DFT results

low-density non-crystalline InGaZnO$_{4}$ (mass density 5.53 g/cm³), O atom (neighbours Ga at 1.89 Å (which has 4 O), Zn at 1.89 Å (3 O), Zn at 2.08 Å (4 O), In at 2.28 Å (5 O); 2.64 Å from the defect) at an O vacancy holding one H (charge +1; as H on metal; the missing O was bonded to 2 In and 1 Zn; nearest metals In at 2.1 Å, In at 2.1 Å, Zn at 2.7 Å, Zn at 3.6 Å and Zn at 3.6 Å) by r²SCAN (remark: such values missed their lab check; a learned potential made the glass) => ¹⁷O C_Q 2.24 MHz, EFG asymmetry parameter η 0.71